DFT results

CaFCl (F-43m) was studied in LDA, where its density equals 2.864 g/cm³, its average nearest-neighbor distance ⟨d_NN⟩ equals 2.611 Å, its unit-cell parameter a equals 6.029 Å and its average of the 8 shortest interatomic distances from the Ca site equals 2.611 Å.